DFT results

r2SCAN on r2SCAN+rVV10 geometries gives a surface Si atom (bonded to 2 Si and Ge, and to O of the adsorbate; 3.4 Å below the adsorbate-free surface's top heavy atom) beside reacted O2 (split into 2 × O (on Si)) on Si0.5Ge0.5(100)-(2×1), with one Cl on each dimer atom (coverage 0.82 per nm²) (remark: one random arrangement of the alloy; other products may be lower) a Si Bader charge (ground state) of 0.94 e and a final-state partial charge on Si from Bader analysis, including the charge of the core hole of -0.04 e.
r2SCAN on r2SCAN+rVV10 geometries gives a Si atom (in Cl5Si2; bonded to 3 Cl and Si, and to O of the surface) of the adsorbed product of the step O-H* + Si2Cl6 → O-Si(SiCl3)Cl2* + HCl (SiCl3 = trichlorosilyl) on (0001)-oriented hexagonal La2O3 with a hydroxylated surface carrying 10.0 OH sites per nm² (coverage 0.83 per nm²) (remark: one of several forms of this termination; the surface is metastable, as it has a lower form; the product may have lower forms) a Si Bader charge (ground state) of 2.40 e.
r2SCAN on r2SCAN+rVV10 geometries predicts that a surface Si atom (bonded to 3 Si, and to O of the adsorbate; 2.0 Å below the adsorbate-free surface's top heavy atom) beside reacted N2O (turned into CH3N2O (with CH3 from the slab, on Si)) on CH3-terminated Si(111) (one CH3 per surface Si atom) (coverage 0.87 per nm²) (remark: other products may be lower) has a Si Bader charge (ground state) of 0.56 e and a final-state partial charge on Si from Bader analysis, including the charge of the core hole of -0.41 e.
DFT (r2SCAN) gives B on C's site next to S on C's site in 4H-SiC (P63mc) (4H polytype, charge -1, on the C site with 4 Si at 1.88 to 1.90 Å and the C site with 4 Si at 1.89 Å, atom: Si with 2 C at 1.85 to 1.86 Å, 1 B at 1.87 Å and 1 S at 2.18 Å, 1.9 Å from the defect) a net Bader charge on Si in the ground state of 2.51 e and a Bader charge difference Δq of Si (defective minus pristine crystal) of -0.22 e.
r2SCAN on r2SCAN+rVV10 geometries gives a Si atom (in SiH3; bonded to 3 H, and to O of the surface) of reacted SiH4 (split into SiH3 (on O) and H (on Zn)) on hydroxylated (0001) slab of wurtzite ZnO (bridging OH: 5.6 nm⁻²) (coverage 0.92 per nm²) (remark: the slab has an unscreened polarization field; other products may be lower) a Si Bader charge (ground state) of 2.78 e, a final-state partial charge on Si from Bader analysis, including the charge of the core hole of 2.15 e and a core-hole-induced increase in the adsorbate's Bader electron count (overestimates CT) of 0.34.
r2SCAN on r2SCAN+rVV10 geometries gives a Si atom (bonded to 2 N and 2 C) of intact adsorbed SiMe2(NMe2)2 on uncovered (111) face of palladium (coverage 0.95 per nm²) a Si Bader charge (ground state) of 2.90 e, a final-state partial charge on Si from Bader analysis, including the charge of the core hole of 2.30 e and a core-hole-induced increase in the adsorbate's Bader electron count (overestimates CT) of 0.50.
DFT (r2SCAN) predicts that cleavage through a sheet of Si on N sites in the (10-10) plane of TaN (P-6m2, No. 187) (WC-type structure, 2.95 Si per nm² or 1 per 4 primitive cells of the plane, neutral cell, cut between atomic planes 1.70 Å apart, with N outermost on one side and Ta on the other, with Si on the relaxed surface after cleaving, on the side cut with Ta outermost) (remark: r2SCAN probably overstates the clean faces' magnetism) has a Bader charge on Si of -0.84 e, a nearest Si–Ta separation of 2.615 angstrom and a height of silicon relative to the outermost substrate atom of 1.29 angstrom.
r2SCAN on r2SCAN+rVV10 geometries gives a surface Si atom (bonded to 3 Co and 2 Si, and to Cl of the adsorbate; level with the adsorbate-free surface's top heavy atom; one of 2 alike) beside intact adsorbed GaCl3 on clean Si-Co-Si trilayer-terminated CoSi2(111) (coverage 0.91 per nm²) (remark: partly dissociated, with a bond stretched by over 18%; at best metastable, as a reacted form is lower) a Si Bader charge (ground state) of 0.88 e and a final-state partial charge on Si from Bader analysis, including the charge of the core hole of -0.05 e.
r2SCAN on r2SCAN+rVV10 geometries gives a surface Si atom (bonded to 3 N, and to C of the adsorbate; 0.4 Å above the adsorbate-free surface's top heavy atom) beside intact adsorbed GaMe3 on clean (10-10) surface of β-Si3N4 (coverage 0.76 per nm²) (remark: partly dissociated, with a bond stretched by over 18%; at best metastable, as a reacted form is lower) a Si Bader charge (ground state) of 3.05 e and a final-state partial charge on Si from Bader analysis, including the charge of the core hole of 2.85 e.
DFT (r2SCAN) predicts that the N_{Ge}-Si_{Ge} complex in Ge (at the measured lattice, charge +1, atom: Si with 1 N at 1.91 Å and 3 Ge at 2.47 Å, part of the defect) has a net Bader charge on Si in the ground state of 0.87 e.
r2SCAN on r2SCAN+rVV10 geometries predicts that a Si atom (in Cl3Si; bonded to 3 Cl, and to O of the surface) of reacted SiCl4 (split into Cl3Si (on O) and Cl (on In)) on pristine bixbyite-type In2O3(111) (coverage 0.56 per nm²) (remark: other products may be lower) has a Si Bader charge (ground state) of 2.98 e, a final-state partial charge on Si from Bader analysis, including the charge of the core hole of 2.63 e and a core-hole-induced increase in the adsorbate's Bader electron count (overestimates CT) of 0.30.
DFT (r2SCAN) gives the Li_{Al}-Si_{Al} complex in AlN (charge -1, atom: Si with 4 N at 1.70 to 1.80 Å, part of the defect) a net Bader charge on Si in the ground state of 3.02 e.
r2SCAN on r2SCAN+rVV10 geometries predicts that a Si atom (bonded to 2 Cl and Si, and to 2 O of the surface) of intact adsorbed Si2Cl6 on surface-hydroxylated m-ZrO2(-111) (4.5 OH_br/nm²) (coverage 0.75 per nm²) (remark: partly dissociated, with a bond stretched by over 18%; a bond of the surface opens) has a Si Bader charge (ground state) of 2.53 e, a final-state partial charge on Si from Bader analysis, including the charge of the core hole of 1.73 e and a core-hole-induced increase in the adsorbate's Bader electron count (overestimates CT) of 0.40.
r2SCAN on r2SCAN+rVV10 geometries gives a surface Si atom (bonded to 4 O, and to N of the adsorbate; 1.4 Å below the adsorbate-free surface's top heavy atom) beside intact adsorbed HNMe2 on amorphous SiO2 surface with F at an areal density of 4.1 atoms/nm² (coverage 0.69 per nm²) (remark: one small patch, and a learned potential made the glass; the surface is metastable, as it has a lower form) a Si Bader charge (ground state) of 3.22 e and a final-state partial charge on Si from Bader analysis, including the charge of the core hole of 3.34 e.
r2SCAN on r2SCAN+rVV10 geometries gives a Si atom (in Cl2Si; bonded to 2 Cl, and to N and Ti of the surface) of the adsorbed product of the step SiCl3* → SiCl2* + Cl* (earlier: Si2Cl6 dissociates at its bond to SiCl3; SiCl3 = trichlorosilyl) on clean TiN(100) surface (coverage 0.86 per nm²) (remark: the program warned about the relaxation's electronic state; the product may have lower forms) a Si Bader charge (ground state) of 1.66 e, a final-state partial charge on Si from Bader analysis, including the charge of the core hole of 1.20 e and a core-hole-induced increase in the adsorbate's Bader electron count (overestimates CT) of 1.02.
DFT (r2SCAN) gives Si_{i} migration in V2N (P-31m, No. 162) a Bader charge on Si at the saddle point of -0.28 e, a Si magnetic moment at the saddle point of 0 Bohr magnetons, a transition-state relaxation volume of 13.6 Å³, a d_min(Si-V) at the TS of 2.10 angstrom and a d_min(Si-N) at the TS of 2.57 angstrom.
r2SCAN on r2SCAN+rVV10 geometries gives a Si atom (in Br2Si; bonded to 2 Br, and to O and Ir of the surface) of reacted SiBr4 (split into Br2Si (on Ir and O) and 2 × Br (on Ir)) on Ir(111) with one fcc-bound O atom per four top-layer Ir atoms (2×2 periodicity) (coverage 0.98 per nm²) (remark: other products may be lower) a Si Bader charge (ground state) of 2.40 e, a final-state partial charge on Si from Bader analysis, including the charge of the core hole of 1.52 e and a core-hole-induced increase in the adsorbate's Bader electron count (overestimates CT) of 1.35.
r2SCAN on r2SCAN+rVV10 geometries predicts that a surface Si atom (bonded to 3 Ni, and to N of the adsorbate; 0.3 Å above the adsorbate-free surface's top heavy atom) beside intact adsorbed Ta(NtBu)(NEt2)3 on clean NiSi(010) surface (indexed in Pnma with b as the shortest axis) (coverage 0.44 per nm²) (remark: the thin slab distorts; the surface is metastable, as it has a lower form) has a Si Bader charge (ground state) of 0.66 e and a final-state partial charge on Si from Bader analysis, including the charge of the core hole of 0.03 e.